Calculated properties

A neutral Ca vacancy defect (Vac_Ca) in CrCa₂N₃ (P1̄, #2) (site 2i at 0.34 0.55 0.3, Ca-rich) was studied in r²SCAN, where its unrelaxed defect formation energy equals 5.30 eV and its net magnetic moment change Δμ equals 2 μB. A neutral Zn vacancy defect (Vac_Zn) in willemite (Zn₂SiO₄) (site 18f at 0.02 0.21 0.42, Zn-rich) was studied in r²SCAN, where its unrelaxed defect formation energy equals 7.55 eV and its net magnetic moment change Δμ equals 2 μB. Within r²SCAN, a neutral Y vacancy defect (Vac_Y) in YSi₂ (P6/mmm, #191) (Y-rich) is found to have an unrelaxed defect formation energy of 3.36 eV. A neutral N vacancy defect (Vac_N) in ordered In₀.₂₅Ga₀.₇₅N (Cm, #8) (site 2a at 0.43 0 0.74, N-rich) was studied in r²SCAN, where its unrelaxed defect formation energy equals 2.10 eV. A neutral Sr vacancy defect (Vac_Sr) in MnSr₃N₃ (P6₃/m, #176) (Sr-rich) was studied in r²SCAN, where its unrelaxed defect formation energy equals 3.30 eV and its net magnetic moment change Δμ equals -2 μB. A neutral Ga vacancy in CaPtGa2 (Cmcm) (Ga-rich) was studied in r²SCAN, where its unrelaxed defect formation energy equals 1.82 eV and its net magnetic moment change Δμ equals 0.0 μB. A neutral O vacancy defect (Vac_O) in WO₂ (P4₂/mnm, #136) (O-rich) was studied in r²SCAN+U, where its unrelaxed defect formation energy equals 6.15 eV and its net magnetic moment change Δμ equals 0.0 μB. A neutral Th vacancy defect (Vac_Th) in Os₃Th₇ (P6₃mc, #186) (site 6c at 0.46 0.54 0.52, Th-rich) was studied in r²SCAN, where its unrelaxed defect formation energy equals 2.90 eV and its net magnetic moment change Δμ equals 0.0 μB. Within r²SCAN+rVV10, a neutral Te vacancy defect (Vac_Te) in Cr₃Te₄ (C2/m, #12) (site 4i at 0.12 0 0.45, Te-rich) is found to have an unrelaxed defect formation energy of 2.37 eV and a net magnetic moment change Δμ of 2 μB. Within r²SCAN+rVV10, a neutral C vacancy in Sc7CBr12 (R3) (C-rich) is found to have an unrelaxed defect formation energy of 3.32 eV and a net magnetic moment change Δμ of 4 μB. A neutral N vacancy in Ti6CN2 (P42/mnm) (N-rich) was studied in r²SCAN, where its unrelaxed defect formation energy equals 4.96 eV and its net magnetic moment change Δμ equals 0.0 μB. A neutral P vacancy in AgVP2S6 (P2/c) (P-rich) was studied in r²SCAN+rVV10 (remark: ends as S on P's site beside a vacancy of S), where its unrelaxed defect formation energy equals 5.51 eV and its net magnetic moment change Δμ equals 1 μB.